Calculated properties

Calculations on one NH3 molecule in glassy GeS2 (at one cell's bottleneck, in a ring of 9 Ge and 9 S atoms, centred 2.21 Å from the nearest atom of the undisturbed glass, closest contact N to Ge 2.17 Å) with PBE0-D3(BJ) on r2SCAN+rVV10 geometries (remark: not checked against measurements; a learned potential made the glass; a lower path may be missing; the top is approximate, as no saddle converged) yield a gas permeation barrier, taken as the maximum insertion energy along the easiest path through the glass with respect to the free gas of -0.14 eV and an overall diffusion barrier along the optimal minimum-energy path (MEP) through the glass, referenced to the lowest-energy site of 1.17 eV.